Relaxed structures from a DFT study of Y on Al's site next to Zr on Al's site in AlN (P63mc)

They can include metastable forms, forms that only their symmetry keeps from distorting, and reference structures, such as a clean host or a free molecule. Many lattices were held, and may come from another functional. Learned potentials proposed many of the starting structures, and made any amorphous part.

A supercell with the defect (78 Al, 80 N, 1 Y and 1 Zr atoms, charge -1, net moment 2 μB), relaxed in HSE06:
160
Lattice="-12.4285 0 0 6.2142 -5.3817 9.9579 -1.5536 13.4542 0" pbc="T T T"
Al -12.409 1.798 0.028
Al -9.316 1.798 0.01
Al -7.769 4.488 0.002
Al -4.669 4.503 0.017
Al -1.539 4.501 0.02
Al -12.422 7.172 0.002
Al -6.219 7.181 0.002
Al -3.108 7.176 0.003
Al -1.558 9.866 0
Al -3.105 12.545 0.015
Al -10.878 9.868 0.065
N -10.896 -0.874 1.871
N -7.743 -0.877 1.875
N -4.66 -0.906 1.901
N -1.562 -0.9 1.907
N -9.319 1.793 1.908
N -6.211 1.808 1.893
N -3.097 1.801 1.881
N 0.007 1.805 1.918
N -10.872 4.471 1.894
N -7.766 4.48 1.899
N -4.667 4.496 1.912
N -1.546 4.48 1.906
N -9.314 7.142 1.87
N -0.002 7.147 1.89
N -6.218 7.175 1.903
N -3.111 7.173 1.896
N -7.748 9.873 1.873
N -4.668 9.867 1.885
N -1.576 9.875 1.887
N -10.885 9.864 2.02
Al -10.877 0.908 2.505
Al -7.752 0.914 2.488
Al -4.651 0.901 2.452
Al -1.559 0.905 2.474
Al -9.316 3.586 2.493
Al -6.21 3.589 2.492
Al -3.109 3.581 2.474
Al 0 3.593 2.502
Al -10.865 6.264 2.474
Al -7.762 6.266 2.502
Al -4.663 6.282 2.501
Al -1.568 6.262 2.491
Al -9.255 8.924 2.46
Al -0.079 8.922 2.504
Al -6.208 8.969 2.491
Al -3.128 8.968 2.482
Al -10.875 11.749 2.462
Al -7.767 11.659 2.483
Al -4.666 11.657 2.488
Al -1.556 11.673 2.476
N -9.322 -1.471 4.3
N -9.063 8.807 4.298
N -6.23 -1.803 4.392
N -3.113 -1.791 4.391
N -0.005 -1.758 4.364
N -4.662 0.89 4.374
N -1.563 0.91 4.381
N -7.732 0.966 4.384
N 1.525 0.958 4.399
N -9.312 3.586 4.39
N -6.195 3.592 4.391
N -3.127 3.566 4.38
N -0.01 3.602 4.4
N -7.733 6.222 4.401
N -1.611 6.205 4.371
N -4.659 6.276 4.397
N 1.579 6.251 4.36
N -0.292 8.794 4.365
N -6.169 8.958 4.381
N -3.179 8.963 4.362
Al -0.034 7.047 4.945
Al -1.668 9.9 4.946
Y 1.571 9.884 4.892
Al -4.668 -0.897 4.972
Al -1.565 -0.879 4.972
Al -7.745 -0.807 4.981
Al 1.529 -0.83 4.991
Al -9.318 1.798 4.976
Al -6.186 1.816 4.979
Al -3.12 1.786 4.972
Al -0.021 1.815 4.981
Al -7.75 4.456 4.988
Al -4.654 4.489 4.978
Al -1.586 4.45 4.987
Al 1.561 4.469 4.981
Al -9.283 7.121 4.989
Al -6.208 7.169 4.981
Al -3.106 7.181 4.973
Al -7.699 9.839 4.981
Al -4.67 9.871 4.989
N -0.254 -3.452 6.814
N -0.017 6.869 6.81
N -6.159 -3.591 6.878
N -3.15 -3.579 6.883
N -4.668 -0.895 6.873
N 1.55 -0.881 6.898
N -7.728 -0.829 6.88
N -1.587 -0.847 6.87
N -6.196 1.819 6.885
N -3.128 1.792 6.88
N -0.008 1.794 6.88
N 3.116 1.785 6.881
N -1.595 4.417 6.888
N 1.581 4.428 6.877
N -7.757 4.47 6.893
N -4.661 4.49 6.886
N -9.314 7.163 6.898
N -6.21 7.169 6.892
N -3.107 7.178 6.887
N 3.366 -3.431 7.127
Zr 0.001 8.963 7.134
Al -6.219 -1.798 7.462
Al -3.114 -1.787 7.461
Al -0.044 -1.739 7.469
Al 3.157 -1.694 7.539
Al -7.745 0.93 7.476
Al -4.667 0.887 7.466
Al -1.568 0.918 7.466
Al 1.549 0.912 7.474
Al -6.2 3.597 7.488
Al -3.137 3.566 7.489
Al -0.003 3.582 7.462
Al 3.122 3.566 7.474
Al -1.588 6.202 7.476
Al 1.574 6.211 7.47
Al -7.761 6.265 7.475
Al -4.659 6.273 7.481
Al -9.224 8.965 7.541
Al -6.206 8.966 7.482
Al -3.175 8.982 7.484
N -4.649 -4.48 9.376
N -1.559 -4.479 9.374
N 1.564 -4.481 9.422
N 4.715 -4.509 9.43
N -6.215 -1.796 9.368
N -3.105 -1.792 9.366
N -0.002 -1.777 9.369
N 3.112 -1.729 9.428
N -4.663 0.889 9.363
N -1.553 0.901 9.364
N 1.548 0.914 9.373
N 4.668 0.913 9.373
N -6.203 3.593 9.396
N -3.124 3.586 9.399
N -0.001 3.587 9.36
N 3.11 3.584 9.37
N -7.763 6.27 9.369
N -4.658 6.27 9.393
N -1.558 6.27 9.365
N 1.56 6.269 9.367
Al 0.018 -3.585 9.944
Al 3.121 -3.576 9.896
Al -3.109 1.778 9.949
Al -1.548 4.486 9.95
Al -6.22 7.183 9.949
Al -3.093 7.184 9.949
Al 0.004 7.187 9.946
Al -4.661 -0.905 9.954
Al 1.551 4.482 9.953

A supercell with the defect (78 Al, 80 N, 1 Y and 1 Zr atoms, charge -1), relaxed in HSE06:
160
Lattice="-12.4285 0 0 6.2142 -5.3817 9.9579 -1.5536 13.4542 0" pbc="T T T"
Al -12.409 1.798 0.03
Al -9.317 1.799 0.011
Al -7.77 4.489 0.001
Al -4.672 4.504 0.02
Al -1.54 4.501 0.021
Al -6.219 7.182 0.002
Al -3.108 7.175 0
Al -3.105 12.542 0.017
Al -10.878 9.869 0.06
N -10.895 -0.875 1.873
N -7.747 -0.88 1.878
N -4.664 -0.91 1.906
N -1.565 -0.902 1.909
N -9.32 1.793 1.908
N -6.215 1.808 1.9
N -3.097 1.801 1.882
N 0.007 1.804 1.92
N -10.872 4.469 1.893
N -7.767 4.48 1.899
N -4.67 4.495 1.915
N -1.546 4.48 1.907
N -9.315 7.143 1.87
N -0.001 7.146 1.887
N -6.219 7.174 1.902
N -3.111 7.172 1.893
N -7.754 9.871 1.877
N -4.671 9.866 1.884
N -1.578 9.875 1.884
N -10.888 9.863 2.011
Al -10.877 0.907 2.504
Al -7.755 0.911 2.492
Al -4.652 0.901 2.452
Al -1.56 0.905 2.473
Al -9.317 3.586 2.493
Al -6.213 3.59 2.496
Al -3.11 3.581 2.473
Al 0 3.592 2.501
Al -10.865 6.263 2.471
Al -7.763 6.267 2.501
Al -4.663 6.283 2.5
Al -1.568 6.263 2.488
Al -9.264 8.925 2.465
Al -0.078 8.923 2.499
Al -6.212 8.968 2.491
Al -3.129 8.967 2.478
Al -10.877 11.741 2.466
Al -7.771 11.657 2.488
Al -4.668 11.655 2.491
Al -1.558 11.673 2.474
N -9.326 -1.483 4.305
N -9.076 8.811 4.303
N -6.232 -1.804 4.396
N -3.115 -1.791 4.393
N -0.008 -1.757 4.362
N -4.662 0.89 4.375
N -1.563 0.911 4.381
N -7.734 0.962 4.388
N 1.526 0.957 4.399
N -9.311 3.586 4.39
N -6.196 3.592 4.393
N -3.126 3.568 4.379
N -0.009 3.602 4.399
N -7.733 6.224 4.4
N -1.61 6.205 4.368
N -4.658 6.278 4.397
N 1.579 6.25 4.358
N -0.296 8.795 4.356
N -6.175 8.958 4.382
N -3.183 8.964 4.359
Al -0.035 7.048 4.936
Al -1.67 9.899 4.937
Y 1.561 9.877 4.927
Al -4.671 -0.897 4.973
Al -1.567 -0.878 4.97
Al -7.75 -0.813 4.983
Al 1.527 -0.83 4.989
Al -9.318 1.798 4.977
Al -6.187 1.814 4.979
Al -3.12 1.787 4.97
Al -0.021 1.815 4.979
Al -7.75 4.457 4.988
Al -4.653 4.489 4.977
Al -1.585 4.45 4.984
Al 1.562 4.468 4.979
Al -9.283 7.12 4.988
Al -6.207 7.17 4.981
Al -3.104 7.182 4.971
Al -7.706 9.839 4.983
Al -4.675 9.871 4.988
N -0.256 -3.449 6.807
N -0.014 6.864 6.804
N -6.169 -3.594 6.88
N -3.155 -3.579 6.883
N -4.672 -0.897 6.874
N 1.548 -0.883 6.896
N -7.736 -0.837 6.882
N -1.591 -0.846 6.87
N -6.198 1.815 6.885
N -3.129 1.791 6.879
N -0.009 1.793 6.879
N 3.115 1.783 6.881
N -1.595 4.417 6.887
N 1.581 4.425 6.876
N -7.757 4.469 6.892
N -4.66 4.49 6.884
N -9.314 7.161 6.898
N -6.209 7.169 6.891
N -3.105 7.179 6.885
N 3.342 -3.445 7.16
Zr -0.041 8.937 7.166
Al -6.224 -1.801 7.464
Al -3.118 -1.786 7.46
Al -0.047 -1.735 7.467
Al 3.151 -1.7 7.548
Al -7.747 0.925 7.474
Al -4.667 0.887 7.465
Al -1.569 0.92 7.465
Al 1.548 0.911 7.473
Al -6.2 3.596 7.485
Al -3.137 3.566 7.487
Al -0.003 3.581 7.46
Al 3.123 3.564 7.473
Al -1.589 6.199 7.477
Al 1.578 6.208 7.467
Al -7.759 6.265 7.475
Al -4.658 6.274 7.479
Al -6.212 8.966 7.482
Al -3.179 8.982 7.484
Al 3.196 8.962 7.55
N -4.649 -4.48 9.377
N -1.561 -4.478 9.376
N 1.561 -4.482 9.443
N 4.716 -4.511 9.438
N -6.216 -1.796 9.37
N -3.106 -1.791 9.366
N -0.004 -1.778 9.368
N 3.108 -1.725 9.436
N -4.662 0.889 9.362
N -1.553 0.902 9.363
N 1.547 0.914 9.372
N 4.668 0.912 9.372
N -6.202 3.593 9.392
N -3.124 3.586 9.397
N -0.002 3.588 9.359
N 3.11 3.584 9.369
N -7.762 6.27 9.369
N -4.656 6.272 9.391
N -1.558 6.268 9.367
N 1.559 6.27 9.366
Al 3.122 -3.575 9.894
Al -3.108 1.78 9.949
Al -6.219 7.183 9.95
Al 0.014 -3.585 9.953
Al -4.661 -0.905 9.953
Al -6.207 1.79 9.957
Al -1.55 4.483 9.952
Al 1.55 4.482 9.952
Al 4.658 4.484 9.955
Al -3.093 7.184 9.951
Al 0.001 7.183 9.954
